First-principles data

In2Sb2S in R-3m, (11-20) surface by r2SCAN+rVV10 (remark: perhaps lowered by a distortion) => surface energy σ 0.2 J m⁻²
H6B8O15 (110) in No. 7 by r2SCAN+rVV10 => surface energy σ 0.5 J m⁻²
Cs2Sn2Se3 (111) in No. 198 by r2SCAN+rVV10 => surface energy σ 0.2 J m⁻²
TaV5C3 (010) in No. 12 by DFT-r2SCAN => surface energy σ 2.8 J m⁻²